dissociation of cyclo[C(CH$_{2}$CH$_{3}$)CH$_{2}$CH$_{2}$CH$_{2}$CH]* into cyclo[C(CH$_{2}$CH$_{3}$)CH$_{2}$CH$_{2}$CHCH]* and H* on the Ni-terminated (100) slab of δ-Ni$_{2}$Si (b < a < c) was studied in r2SCAN+rVV10//rev-vdW-DF2 (remark: not checked against measurements), where its reaction energy (each species adsorbed separately) equals 0.37 eV.